Simulation summary

crystal  case  functional  remark  result
amorphous InGaZnO4 with a low mass density of 5.24 g cm⁻³  O atom (bonded to 3 In and 1 Zn at 2.02 to 2.64 Å), defect-free, quenched sample 3  r²SCAN  such values missed their lab check; a learned potential made the glass  ¹⁷O QCC (C_Q) 2.66 MHz; EFG asymmetry parameter η 0.86
Ga-Zn-O in the amorphous phase (Ga:Zn at. ratio 1:5)  O atom (bonded to 1 Ga and 2 Zn; 3.01 Å from the defect) at an O vacancy (charge +2; the missing O was bonded to 4 Zn; nearest metals Zn at 2.4 Å, Zn at 2.5 Å, Zn at 2.5 Å, Zn at 2.7 Å and Zn at 3.6 Å)  HSE06 on r2SCAN geometries  such values missed their lab check; a learned potential made the glass  ¹⁷O QCC (C_Q) -3.84 MHz
amorphous multicomponent oxide with In, Ga and Zn cations in a mole ratio of 2:1:2  O atom (bonded to 2 In and 1 Zn; 3.19 Å from the defect) at interstitial H (charge +1; as a hydroxyl; nearest metals Zn at 2.5 Å, Zn at 2.6 Å, In at 2.8 Å, Zn at 2.9 Å and Zn at 3.0 Å)  r²SCAN  such values missed their lab check; a learned potential made the glass  ¹⁷O QCC (C_Q) 5.93 MHz; EFG asymmetry parameter η 0.49
Ga-Zn-O in the amorphous phase (Ga:Zn at. ratio 1:2)  O atom (bonded to 2 Ga and 2 Zn; 2.52 Å from the defect) at an O vacancy holding one H (charge -1; as H on metal; the missing O was bonded to 1 Ga and 3 Zn; nearest metals Zn at 1.5 Å, Zn at 1.6 Å, Zn at 1.8 Å, Zn at 2.0 Å and Zn at 3.3 Å)  LAK on r2SCAN geometries  such values missed their lab check; a learned potential made the glass; metals trap two of the electrons, and in HSE06 such forms are almost never as stable as charge +1  ¹⁷O QCC (C_Q) -2.69 MHz
In-Ga-O in the amorphous phase (In:Ga at. ratio 1:2)  O atom (bonded to 1 In and 2 Ga; to 2 In and 2 Ga without the defect; 3.05 Å from the defect) at an O vacancy holding one H (charge +1; as H on metal; the missing O was bonded to 4 In; nearest metals In at 2.1 Å, In at 2.2 Å, In at 2.3 Å, Ga at 3.3 Å and In at 3.6 Å)  r²SCAN  such values missed their lab check; a learned potential made the glass  ¹⁷O QCC (C_Q) 3.39 MHz; EFG asymmetry parameter η 0.15
amorphous Ga2O3  O atom (bonded to 3 Ga; 3.93 Å from the defect) at interstitial H (charge -1; as a hydroxyl; nearest metals Ga at 2.4 Å, Ga at 2.4 Å, Ga at 2.8 Å, Ga at 3.0 Å and Ga at 3.3 Å)  r²SCAN  such values missed their lab check; a learned potential made the glass; metals trap two of the electrons, and in HSE06 such forms are almost never as stable as charge +1; includes a lasting rearrangement of the glass  ¹⁷O QCC (C_Q) 6.68 MHz; EFG asymmetry parameter η 0.37
amorphous multicomponent oxide with In, Ga and Zn cations in a mole ratio of 3:1:2  O atom (bonded to 1 In, 1 Ga and 2 Zn; 3.84 Å from the defect) at an O vacancy holding two H (charge +2; as one H on metal and a hydroxyl; the missing O was bonded to 4 In; nearest metals In at 2.0 Å, In at 2.2 Å, In at 2.3 Å, In at 2.5 Å and Ga at 3.5 Å)  LAK on r2SCAN geometries  such values missed their lab check; a learned potential made the glass; includes a lasting rearrangement of the glass  ¹⁷O QCC (C_Q) 2.95 MHz
amorphous In-Ga-Zn oxide (In:Ga:Zn = 2:2:1)  O atom (bonded to 1 In and 2 Ga; 2.11 Å from the defect) at interstitial H (charge -1; as a hydroxyl; nearest metals Zn at 2.5 Å, Ga at 2.5 Å, In at 2.7 Å, Ga at 2.8 Å and Ga at 2.8 Å)  LAK on r2SCAN geometries  such values missed their lab check; a learned potential made the glass; metals trap two of the electrons, and in HSE06 such forms are almost never as stable as charge +1  ¹⁷O QCC (C_Q) 4.01 MHz
amorphous multicomponent oxide with In, Ga and Zn cations in a mole ratio of 4:2:3  O atom (bonded to 2 In and 1 Zn; 3.39 Å from the defect) at interstitial H (charge -1; as H on metal; nearest metals In at 2.0 Å, In at 2.0 Å, In at 2.3 Å, Zn at 3.0 Å and Zn at 3.0 Å)  HSE06 on r2SCAN geometries  such values missed their lab check; a learned potential made the glass; usually not the lowest form at this charge; includes a lasting rearrangement of the glass  ¹⁷O QCC (C_Q) 5.99 MHz
amorphous multicomponent oxide with In, Ga and Zn cations in a mole ratio of 5:1:6  O atom (bonded to 1 Ga and 3 Zn; 3.85 Å from the defect) at an O vacancy (charge 0; the missing O was bonded to 1 In, 1 Ga and 2 Zn; nearest metals Ga at 1.7 Å, In at 1.8 Å, Zn at 1.9 Å, Zn at 2.8 Å and Zn at 2.9 Å)  LAK on r2SCAN geometries  such values missed their lab check; a learned potential made the glass  ¹⁷O QCC (C_Q) 4.04 MHz
amorphous multicomponent oxide with In, Ga and Zn cations in a mole ratio of 4:1:1  O atom (bonded to 2 In, 1 Ga and 1 Zn; 3.37 Å from the defect) at interstitial H (charge -1; as a hydroxyl; nearest metals In at 2.4 Å, Zn at 2.6 Å, In at 2.8 Å, In at 2.8 Å and In at 3.1 Å)  HSE06 on r2SCAN geometries  such values missed their lab check; a learned potential made the glass; metals trap two of the electrons, and in HSE06 such forms are almost never as stable as charge +1; includes a lasting rearrangement of the glass  ¹⁷O QCC (C_Q) 2.86 MHz
amorphous In-Ga-Zn oxide (In:Ga:Zn = 10:1:1)  O atom (bonded to 3 In at 2.09 to 2.10 Å), defect-free, quenched sample 2  r2SCAN with semicore states  such values missed their lab check; a learned potential made the glass  ¹⁷O QCC (C_Q) 4.05 MHz
amorphous multicomponent oxide with In, Ga and Zn cations in a mole ratio of 1:2:1  O atom (bonded to 1 In and 2 Ga; 3.85 Å from the defect) at interstitial H (charge +1; as a hydroxyl; nearest metals Ga at 2.3 Å, Zn at 2.4 Å, Ga at 2.5 Å, Zn at 2.7 Å and Ga at 2.9 Å)  r²SCAN  such values missed their lab check; a learned potential made the glass  ¹⁷O QCC (C_Q) 4.80 MHz; EFG asymmetry parameter η 0.28
amorphous In2O3  O atom (bonded to 4 In; 3.96 Å from the defect) at interstitial H (charge -1; as H on metal; nearest metals In at 1.9 Å, In at 1.9 Å, In at 2.7 Å, In at 2.7 Å and In at 3.4 Å)  LAK on r2SCAN geometries  such values missed their lab check; a learned potential made the glass; usually not the lowest form at this charge; includes a lasting rearrangement of the glass  ¹⁷O QCC (C_Q) -2.15 MHz
In-Zn-O in the amorphous phase (In:Zn at. ratio 2:1)  O atom (bonded to 3 In; 1.90 Å from the defect) at interstitial H (charge -1; as a hydroxyl; nearest metals In at 2.5 Å, In at 2.8 Å, In at 2.8 Å, In at 3.1 Å and In at 3.4 Å)  LAK on r2SCAN geometries  such values missed their lab check; a learned potential made the glass; metals trap two of the electrons, and in HSE06 such forms are almost never as stable as charge +1; includes a lasting rearrangement of the glass  ¹⁷O QCC (C_Q) 3.71 MHz
amorphous multicomponent oxide with In, Ga and Zn cations in a mole ratio of 5:1:3  O atom (bonded to 2 In and 2 Zn; 3.85 Å from the defect) at interstitial H (charge +1; as a hydroxyl; nearest metals Zn at 2.4 Å, In at 2.7 Å, Ga at 2.8 Å, In at 2.8 Å and Zn at 3.0 Å)  r²SCAN  such values missed their lab check; a learned potential made the glass  ¹⁷O QCC (C_Q) 1.90 MHz; EFG asymmetry parameter η 0.43